Calculated properties

hexagonal Y$_7$Cu$_3$ (P6$_3$mc) was studied in r2SCAN, where its C$_{11}$ equals 86.5 GPa, its C$_{12}$ equals 38.9 GPa, its C$_{13}$ equals 35.9 GPa, its C$_{33}$ equals 81.9 GPa and its C$_{44}$ equals 13.0 GPa.
RaNi4O8 (R-3m) was studied in r2SCAN+U, where its mean atoms-in-molecules (AIM) basin volume for Ra equals 32.1 Å3, its mean atoms-in-molecules (AIM) basin volume for Ni equals 7.2 Å3 and its mean atoms-in-molecules (AIM) basin volume for O equals 13.1 Å3.
K3Fe(CN)6 (P21/c) was studied in r2SCAN, where its mean atoms-in-molecules (AIM) basin volume for K equals 21.3 Å3, its mean atoms-in-molecules (AIM) basin volume for Fe equals 7.8 Å3, its mean atoms-in-molecules (AIM) basin volume for C equals 11.4 Å3 and its mean atoms-in-molecules (AIM) basin volume for N equals 24.1 Å3.
Within r2SCAN, orthorhombic ScZr$_2$Al$_3$ (Imma) is found to have a C$_{44}$ of 96.0 GPa, a C$_{55}$ of 43.7 GPa and a C$_{66}$ of 96.3 GPa.
trigonal SrGeSeO$_6$ (P312) was studied in r2SCAN, where its volume equals 12.6 Å³ per atom.
Within r2SCAN, Ti4InC2Se (P-6m2) is found to have a resistivity–mean free path product along the worst axis of 53.8 ×10⁻¹⁶ Ω m².
Within r2SCAN+U, orthorhombic Mg$_3$Fe$_2$O$_7$ (Cmc2$_1$) is found to have a C$_{44}$ of 63.4 GPa, a C$_{55}$ of 70.8 GPa and a C$_{66}$ of 80.9 GPa.
Within r2SCAN+rVV10, triclinic C$_{10}$H$_{30}$N$_4$NiO$_6$ (P-1) is found to have a nickel electric field gradient (V$_{zz}$) of 6.67 ×10²¹ V/m², a η$_Q$(Ni) of 0.09, a modulus of the nickel nuclear quadrupole coupling e²Qq/h of 26.1 MHz and a maximum nickel nuclear quadrupole resonance (NQR) frequency of 13.1 MHz.
Within r2SCAN, tetragonal NiCu$_3$ (P4/mmm) is found to have a volume of 11.1 Å³ per atom.
hexagonal BaZn$_2$Ga$_3$ (P6/mmm) was studied in r2SCAN, where its reflectance at 450 nm equals 70 %, its reflectance at 550 nm equals 65 %, its reflectance at 633 nm equals 65 % and its reflectance at 650 nm equals 67 %.
Within r2SCAN+rVV10 shifted to the HSE06 gap, monoclinic C$_{16}$H$_{24}$Cl$_4$N$_2$Pd (C2) is found to have a n(589 nm) at 28° from c of 1.67, a refractive index at 589 nm for light polarized along b of 1.76 and a n (λ = 589 nm, E at 22° to a) of 1.79.
trigonal HfVCl$_6$ (P-31c) was studied in r2SCAN+U+rVV10 shifted to the HSE06 gap, where its RI (long-wavelength limit) equals 1.91, its electronic dielectric constant equals 3.64, its index of refraction n for 589 nm light equals 1.96, its double refraction at long wavelengths equals 0.059, its birefringence Δn at 589 nm equals 0.080 and its Abbe number (ν$_d$) equals 21.
Within r2SCAN, cubic Nb$_3$Cr$_3$C (Fd-3m) is found to have a shear modulus of 133 GPa, an E-modulus of 340 GPa, a Poisson ratio of 0.27, a mass density of 7.81 g/cm3, a B of 250 GPa and an elastic anisotropy index Aᵁ of 0.00.
trigonal Li$_5$In$_4$ (P-3m1) was studied in r2SCAN, where its volume equals 19.3 Å³ per atom.
monoclinic AgPb$_2$BrCl$_4$ (C2/m) was studied in r2SCAN+rVV10, where its energy separation between the two highest valence bands equals 0.00 eV.
Within r2SCAN, tetragonal SrRhIrAs$_2$ (I-4m2) is found to have an ε$_2$ at 3 eV excluding the intraband (Drude) term of 11 and an ε$_2$ at 5 eV excluding the intraband (Drude) term of 6.5.